bare monoclinic-phase HfO₂ (1̄11) substrate, surface Hf atom (bonded to 6 O, and to N of the adsorbate; 0.8 Å below the adsorbate-free surface's top heavy atom) beside intact adsorbed SiH3(NiPr2), areal coverage of 0.76 per square nanometer | HSE06 ΔSCF on r2SCAN+rVV10 geometries (remark: its lab check passed, but had no case like this; its calibration, in a metal, may not carry over; at best metastable, as a reacted form is lower; less sure for a transition metal in a compound) | BE(Hf 4f7/2) relative to E_vac of the surface prior to adsorption (single-line experimental calibration) 21.52 eV